Task: estimate the r²SCAN result for Pb-site Sb (site 2 of 2) in Pb2ZrTiO6 (R3m) (1 in 8).
Answer: energy of substitution 2.12 eV